First-principles data

Within r2SCAN with spin-orbit coupling, In$_2$Se$_2$Te (R3m) is found to have a signed inversion gap at the r2SCAN level (positive if normal, negative if inverted) of -0.18 eV. HgO$_2$Zn (P-4m2) was studied in r2SCAN with spin-orbit coupling, where its signed inversion gap at the r2SCAN level (positive if normal, negative if inverted) equals -0.75 eV. Ba$_2$CaMgPb$_2$ (P-4m2) was studied in r2SCAN with spin-orbit coupling, where its signed inversion gap at the r2SCAN level (positive if normal, negative if inverted) equals -0.02 eV. Within r2SCAN with spin-orbit coupling, KSb$_2$ (C2/m) is found to have a signed inversion gap at the r2SCAN level (positive if normal, negative if inverted) of 1.26 eV. Within r2SCAN with spin-orbit coupling, Sn$_2$Te$_3$Tl$_2$ (C2/m) is found to have a signed inversion gap at the r2SCAN level (positive if normal, negative if inverted) of 0.52 eV. LaTeCl (P4/nmm) was studied in r2SCAN with spin-orbit coupling, where its signed inversion gap at the r2SCAN level (positive if normal, negative if inverted) equals 0.69 eV. Within r2SCAN with spin-orbit coupling, As$_2$CaSn$_2$ (R-3m) is found to have a signed inversion gap at the r2SCAN level (positive if normal, negative if inverted) of -0.14 eV. Within r2SCAN with spin-orbit coupling, BaPo$_2$Zn (I4/mcm) is found to have a signed inversion gap at the r2SCAN level (positive if normal, negative if inverted) of 0.31 eV. Bi$_2$Sn$_2$Te$_5$ (P-3m1) was studied in r2SCAN with spin-orbit coupling, where its signed inversion gap at the r2SCAN level (positive if normal, negative if inverted) equals -0.24 eV. Within r2SCAN with spin-orbit coupling, AsGeSe (P-3m1) is found to have a signed inversion gap at the r2SCAN level (positive if normal, negative if inverted) of -0.54 eV. Within r2SCAN with spin-orbit coupling, rhombohedral bismuth telluride is found to have a signed inversion gap at the r2SCAN level (positive if normal, negative if inverted) of -0.30 eV. Within r2SCAN with spin-orbit coupling, CaN$_2$Th (R-3m) is found to have a signed inversion gap at the r2SCAN level (positive if normal, negative if inverted) of 1.33 eV. Within r2SCAN with spin-orbit coupling, Te$_4$Th (P4/nmm) is found to have a signed inversion gap at the r2SCAN level (positive if normal, negative if inverted) of -0.72 eV. Within r2SCAN with spin-orbit coupling, Bi$_2$CsRbSn$_2$ (P-6m2) is found to have a signed inversion gap at the r2SCAN level (positive if normal, negative if inverted) of -0.64 eV. AsHTh (P4/nmm) was studied in r2SCAN with spin-orbit coupling, where its signed inversion gap at the r2SCAN level (positive if normal, negative if inverted) equals -1.30 eV. Within r2SCAN with spin-orbit coupling, mercury indium selenide (I-4) is found to have a signed inversion gap at the r2SCAN level (positive if normal, negative if inverted) of 1.02 eV.